gaseous Ti(NH2)3 (name: triamidotitanium) was studied in binary-encounter-Bethe (BEB) theory on Hartree-Fock orbitals with an ωB97M-V threshold (remark: not checked against measurements), where its total electron-impact ionization cross section at 8 eV equals 0.106 Å², its total electron-impact ionization cross section at 10 eV equals 0.266 Å², its total electron-impact ionization cross section at 12 eV equals 0.934 Å², its total electron-impact ionization cross section at 15 eV equals 2.18 Å², its total electron-impact ionization cross section at 20 eV equals 4.61 Å² and its total electron-impact ionization cross section at 30 eV equals 8.01 Å².
the reaction Ir(C2H4)2(Cp)* → Ir(C2H4)2* + (Cp)* on Ir(111) precovered with 7.4 O per nm² (1.61 nm² cell) was studied in rev-vdW-DF2 (remark: this method missed its lab check on clean surfaces' barriers; the barrier may be far too high, as the path may not begin at the reactant's lowest pose; DFT didn't follow the whole path), where its activation barrier from the adsorbed reactant equals 1.62 eV.
The reaction O-Si(OEt)3* + NH2 → O-Si(OEt)2(OCHMe)* + NH3 (hydrogen abstraction by a radical; following O-H* + Si(OEt)4 → O-Si(OEt)3* + EtOH; the grafted Si is bonded to one O of the surface) on α-cristobalite SiO2(101) surface with 4.9 single silanol groups/nm² (1.63 nm² cell) was studied in HSE06-D3(BJ)//r²SCAN+rVV10 with a ωB97M-V cluster correction (remark: not checked against measurements; depends by tenths of an eV on whether the radical is hydrogen-bonded; depends on whether the radical takes a hydrogen bond), where its activation barrier (from the adsorbed state) equals 0.43 eV, its transition-state energy (relative to the separated reactants) equals 0.29 eV, its reverse barrier (from the adsorbed products) equals 0.99 eV and its overall barrier (largest rise from any state to a later one, desorption included) equals 0.43 eV.
Within r²SCAN on r²SCAN+rVV10 geometries, an N atom (in C12H29N3Ta; bonded to 2 C and Ta; one of 2 alike) of the adsorbed product of the step O-H* + Ta(NtBu)(NEt2)3 → O-Ta(NtBu)(NEt2)2* + HNEt2 on hydroxylated h-La2O3(0001) with 10.0 OH nm⁻² (coverage 0.83 per nm²) (remark: one of several forms of this termination; the surface is metastable, as it has a lower form; the product may have lower forms; a little less sure, as it converged slowly) is found to have a Bader charge of N (with the core hole, counting its charge) of -1.18 e and an adsorbate's gain of Bader electrons with the core hole (which overstates the charge transfer) of 0.17.
An O atom (bonded to 1 In and 2 Ga; 3.98 Å from the defect) at interstitial H (charge -1; as H on metal; nearest metals Zn at 1.7 Å, In at 1.8 Å, Ga at 2.8 Å, Ga at 2.9 Å and Ga at 3.4 Å) in amorphous 1:4:1 indium-gallium-zinc oxide was studied in r2SCAN meta-GGA (remark: such values missed their lab check; a learned potential made the glass; usually not the lowest form at this charge), where its quadrupole coupling C_Q of ¹⁷O equals 5.86 MHz and its field-gradient asymmetry η equals 0.81.
A Zn atom (bonded to 4 O; 2.69 Å from the defect) at interstitial H (charge -1; as a hydroxyl; nearest metals Ga at 2.3 Å, Zn at 2.6 Å, Zn at 2.7 Å, Ga at 2.7 Å and Ga at 3.4 Å) in amorphous gallium-zinc oxide (1:5 Ga:Zn) was studied in r2SCAN meta-GGA (remark: such values missed their lab check; a learned potential made the glass; metals trap two of the electrons, and in HSE06 such forms are almost never as stable as charge +1; the sign means little, as η is near 1), where its quadrupole coupling C_Q of ⁶⁷Zn equals 23.4 MHz and its field-gradient asymmetry η equals 0.95.
A Sn atom (in C6H18N3Sn; bonded to 3 N, and to 3 Cu of the surface) of reacted Sn(NMe2)4 (split into C6H18N3Sn (on Cu) and C2H6N (on Cu)) on pristine Cu(111) (coverage 0.67 per nm²) was studied in RPBE ΔSCF on r²SCAN+rVV10 geometries (remark: its lab check passed, but had no case like this; its calibration, in a metal, may not carry over; other products may be lower), where its core-level Sn 3d5/2 binding energy (from the Fermi level, calibrated to one measured line) equals 485.39 eV.
Within HISS, the W–F complex (W_In–F_i) in indium gallium zinc oxide (InGaZnO4) [P2/m, monoclinic] (with its cations ordered, on the In site with 6 O neighbours at a mean 2.19 Å, net spin 0 μB at charge +2 and 1 μB at charge +1, in a metastable form at charge +1) is found to have a mass-weighted displacement ΔQ between the charge states (+2/+1) of 2.90 amu^½ Å and a largest displacement of an atom between the charge states (+2/+1) of 0.16 Å.
A Zn atom (bonded to 4 O; 2.77 Å from the defect) at interstitial H (charge -1; as a hydroxyl; nearest metals Zn at 2.7 Å, In at 2.7 Å, Zn at 2.8 Å, Zn at 3.1 Å and Zn at 3.1 Å) in amorphous In-Zn oxide (In:Zn = 1:2) was studied in HSE06 on r²SCAN geometries (remark: such values missed their lab check; a learned potential made the glass; it may ionize in a larger cell; metals trap two of the electrons, and in HSE06 such forms are almost never as stable as charge +1; includes a lasting rearrangement of the glass), where its quadrupole coupling C_Q of ⁶⁷Zn equals -22.7 MHz.
A Ga atom (bonded to 4 O; 3.49 Å from the defect) at an O vacancy (charge 0; the missing O was bonded to 2 Ga and 2 Zn; nearest metals Zn at 1.5 Å, Ga at 1.5 Å, Zn at 2.3 Å, Ga at 2.3 Å and Ga at 3.5 Å) in amorphous In-Ga-Zn oxide (In:Ga:Zn = 1:3:2) was studied in r2SCAN meta-GGA (remark: such values missed their lab check; a learned potential made the glass), where its quadrupole coupling C_Q of ⁷¹Ga equals -20.2 MHz and its field-gradient asymmetry η equals 0.35.
An O atom (bonded to 3 In and 1 Zn; 3.06 Å from the defect) at an O vacancy (charge 0; the missing O was bonded to 2 In and 1 Zn; nearest metals In at 1.2 Å, In at 2.1 Å, Zn at 2.2 Å, Zn at 3.1 Å and In at 3.4 Å) in amorphous indium-zinc oxide (5:1 In:Zn) was studied in HSE06 on r²SCAN geometries (remark: such values missed their lab check; a learned potential made the glass), where its quadrupole coupling C_Q of ¹⁷O equals -1.56 MHz.
Au adatom on a freestanding WSi2N4 monolayer was studied in r²SCAN+rVV10, where its most stable charge with Fermi level in mid gap equals -1 e.
SiH2I2_ads → SiH2I_ads + I_ads on silicon-terminated Mo5Si3(110) was studied in rev-vdW-DF2 (remark: the barrier may be too low, as DFT didn't follow the whole path; it probably has a faster way to split), where its Si-I distance in the transition state (breaking bond) equals 3.46 Å, its magnitude of the transition state's imaginary frequency (rigid slab) equals 22 cm-1, its net Bader charge on the adsorbate in the transition state equals -0.52 e and its zero-point correction to the forward barrier equals -0.02 eV.
The Ca–Zn complex (CaAl–ZnAl) in corundum (aluminum(III) oxide) (charge -1, spin 1/2, about C1 symmetry, nucleus: O with 4 Al at 1.85 to 1.98 Å, 2.58 Å from the atom with the most spin) was studied in PBEsol on HSE06 geometries, where its isotropic ¹⁷O hyperfine coupling a equals -3.28 MHz, its axial ¹⁷O hyperfine coupling b (A∥ = a + 2b) equals -7.25 MHz, its quadrupole coupling eQVzz/h of ¹⁷O equals 1.81 MHz and its net spin on the atom (in its Voronoi cell) equals 0.043 electrons.
Within ωB97M-V/SMD//B3LYP-D4, the second transition state in the aqueous cleavage of the Si-O bond of Si(CH2CH2CF3)(OH)2-OSiH3 (a cluster model of a low-k film or a silane's monolayer) by HF2⁻ (3 further explicit waters, etchant at 1 mol/L, associative path; at this point: Si-O breaks and H transfer) is found to have a Si-O Wiberg bond order (bond to the leaving group) of 0.39, an intrinsic atomic orbital charge on the central Si of 1.82 e and an intrinsic atomic orbital charge on the leaving O of -0.93 e.
Within r²SCAN-D4//ωB97X-D3(BJ), an intermediate in the gas-phase formation of Ru(CH3)Cl(CO)3 and Al(CH3)2Cl from RuCl2(CO)3 and Al(CH3)3 via ligand exchange (singlet, with both the old and the new bonds) (remark: not checked against measurements) is found to have an enthalpy at 298 K relative to the separated reactants of -153.9 kJ/mol.
An H atom (of a hydroxyl; nearest O at 0.972 and 2.17 Å; its O has Ga at 1.89 Å (which has 4 O), Ga at 1.92 Å (5 O)) at interstitial H (charge -1; as a hydroxyl; nearest metals Ga at 2.6 Å, Ga at 2.6 Å, Ga at 2.8 Å, Ga at 3.4 Å and Zn at 3.4 Å) in amorphous In-Ga-Zn oxide (In:Ga:Zn = 2:3:1) was studied in HSE06 on r²SCAN geometries (remark: such values missed their lab check, which had only other elements; a learned potential made the glass; it may ionize in a larger cell; metals trap two of the electrons, and in HSE06 such forms are almost never as stable as charge +1), where its quadrupole coupling C_Q of ²H equals 0.275 MHz and its field-gradient asymmetry η equals 0.07.
Within r²SCAN-D4//ωB97X-D3(BJ), the product complex of the gas-phase ligand exchange Cu(acac)2 + Si2H6 → CuH(acac) + CH3C(O)CHC(CH3)OSiH2SiH3 (doublet; acac: acetylacetonate) (remark: not checked against measurements) is found to have an enthalpy at 298 K relative to the separated reactants of 65.6 kJ/mol.
gaseous MgO (name: magnesium monoxide) was studied in G0W0@ωB97X-D3(BJ)//ωB97X-D3(BJ) (remark: spin-contaminated), where its binding energy of occupied level 1 (counted from the highest, with levels of like energy grouped) equals 7.9 eV.
a-SiO2 (1 OH : 6 Si) with a single Ag interstitial (charge 0, mean over cells) was studied in r2SCAN meta-GGA (remark: not checked against measurements; the glass is a bond-switching model; a lower path may be missing), where its barrier to migrate 10 Å from its lowest site equals 0.88 eV.
adsorbed SiF2I2 on ZrSi2(021) (axes c < a < b) with Si termination was studied in rev-vdW-DF2 (remark: this method missed its lab check; some starts fell apart, so it may be short-lived), where its adsorption energy (negative if bound) equals -0.61 eV and its formation energy (against HF(g), SiH4(g), HI(g) and H2(g)) equals -4.37 eV.
ZrSSe (S-Zr-Se upward) on HfSe2, AbC BaC stacked heterobilayer (sites lettered from the bottom, anions in capitals, strained to a common lattice) was studied in HSE06-D3(BJ) on r²SCAN+rVV10 geometries (remark: not checked against measurements; sensitive to the layer spacing, which this method didn't relax), where its energy relative to AbC AcB stacking equals -2.58 meV per unit cell.
Within r2SCAN meta-GGA, an In atom (bonded to 6 O at 2.08 to 2.34 Å) in amorphous 1:2:1 indium-gallium-zinc oxide (defect-free, quenched sample 6) (remark: such values missed their lab check, which had only other elements; a learned potential made the glass) is found to have a quadrupole coupling C_Q of ¹¹⁵In of 208 MHz and a field-gradient asymmetry η of 0.66.
The reaction O-Ga(NMe2)2* + H2O → O-Ga(NMe2)(OH)* + HNMe2 (co-reactant's ligand exchange; following O-H* + Ga(NMe2)3 → O-Ga(NMe2)2* + HNMe2; the grafted Ga is bonded to one O and one OH of the surface) on hydroxylated wurtzite ZnO(0001), with 5.6 bridging OH per nm² (1.08 nm² cell) was studied in RPBE//r²SCAN+rVV10 (remark: not checked against measurements; the polar slab has an unscreened field), where its adsorption energy before reaction (negative if bound) equals -0.67 eV, its reaction energy (from the separated reactants to the separated products) equals -0.58 eV, its reaction energy (from the separated reactants to the adsorbed products, before desorption) equals 0.09 eV and its desorption energy of the gaseous product equals -0.67 eV.